Simulation summary

Sm$_{4}$N$_{2}$S$_{3}$ (C2/m); DFT (r2SCAN); energy above hull: 0.0 meV/atom
HoVO3 (P21/c); r2SCAN+U (remark: 4f levels left out); energy above hull: 0.0 meV/atom; density: 7.90 g/cm³; net moment without 4f moments: 0.00 μB per formula unit
Lu$_{2}$Co$_{7}$ (R-3m); DFT (r2SCAN); energy above hull: 14 meV/atom; states at Fermi level: 0.77 per eV per atom; unenhanced Sommerfeld coefficient: 16.38 mJ/(mol K²)
CaMgIn (P4/nmm); DFT (r2SCAN); energy above hull: 8 meV/atom
UFe5Si3 (P4/mmm); DFT (r2SCAN); energy above hull: 18 meV/atom; cohesive energy: 5.07 eV/atom; states at Fermi level: 0.69 per eV per atom; unenhanced Sommerfeld coefficient: 14.58 mJ/(mol K²); density: 8.21 g/cm³; formation energy with spin-orbit coupling: -0.319 eV/atom
Ca$_{2}$CuIrO$_{6}$ (C2/m); r2SCAN+U; energy above hull: 29 meV/atom
Ba$_{3}$O$_{2}$Cl (C2/m); r2SCAN+rVV10; energy above hull: 55 meV/atom; cohesive energy: 4.89 eV/atom; density: 4.17 g/cm³
In$_{5}$Al (I4/mcm); DFT (r2SCAN); energy above hull: 78 meV/atom